fluorinated wurtzite ZnO(10-10), with 11.9 F per nm², surface Zn atom (bonded to F and 2 O, and to Cl of the adsorbate; 1.0 Å below the adsorbate-free surface's top heavy atom) beside reacted SiCl4 (split into Cl3Si (on O) and Cl (on Zn)), coverage 0.75 per nm² by HSE06 ΔSCF on r2SCAN+rVV10 geometries (remark: its lab check passed, but had no case like this; the surface is metastable, as it has a lower form; other products may be lower) → Zn 2p3/2 binding energy shift relative to the substrate peak 0.70 eV